Computed values

Calculations on monoclinic Hf2Ta3Sb4 in Cm, no. 8 with MS1 (remark: doubtful: it includes the strain energy of another functional's geometry) yield an E_f of -0.25 eV per atom. With r²SCAN, we obtain for a Cu-for-Fe substitution in cubic Sr2FeNiO6 in Fm-3m, no. 225 (1 out of 4) a density of states within about 0.4 eV of the Fermi energy of 0.553 states/eV per atom and a maximum site-projected spin moment of 2.889 μB. With r²SCAN, we obtain for cubic Be3CuS4 in P-43m, no. 215 an E_f of -0.92 eV per atom. With optB88-vdW, we obtain for orthorhombic MgY3Ir2RhZn2 in Amm2, no. 38 (remark: doubtful: it includes the strain energy of another functional's geometry) an E_f of -0.74 eV per atom. With r2SCAN+rVV10, we obtain for a Cd-for-In substitution in tetragonal TaRu2In in P4/mmm, no. 123 (1 out of 8) a calculated energy separation between the highest filled and lowest empty states of 0.000 eV. Calculations on Cd substituting for Y in γ-Y2Si2O7 in P21/c (1 in 8) with GGA-PBEsol yield a calculated largest gap near E_F of 4.474 eV and a calculated energy separation between the highest filled and lowest empty states of 0.000 eV. Calculations on a Sb-for-Mo substitution in WC-type molybdenum mononitride in P-6m2, no. 187 (with 25% antimony) with optB88-vdW yield a density of states within about 0.4 eV of the Fermi energy of 0.459 states/eV per atom. Calculations on tetragonal IrCo4 in I4/m, no. 87 with PET-OMat-S (machine-learned potential) (remark: without LO-TO splitting) yield a highest Γ-point phonon frequency of 227 cm⁻¹. Calculations on tetragonal Sr2Pd4As3 in I-4m2, no. 119 with GGA-PBEsol yield a density of states within about 0.4 eV of the Fermi energy of 0.425 states/eV per atom. With optB88-vdW, we obtain for the tetragonal Pd5Zn4Al(110) surface in P4/mmm, no. 123 (t_film = 4.4 Å) a density of states within about 0.2 eV of the Fermi energy of 0.433 states/eV per atom. With r²SCAN, we obtain for a vanadium-for-Ti substitution (site 1 of 3) in tetragonal Ti5RhPd4 in P4/mmm, no. 123 (1 out of 20) (remark: doubtful: the cells may be in different spin or electronic states, so their differences needn't come from the stated change) a density of states within about 0.4 eV of the Fermi energy of 0.907 states/eV per atom. With LAK, we obtain for the neutral Sn vacancy (next to 3 Si and 1 Sn) in monoclinic ordered Sn0.1875Ge0.0625Si0.75 in Cm, no. 8 (periodic cell with 32 atoms) a density of states within about 0.4 eV of the Fermi energy of 0.103 states/eV per atom.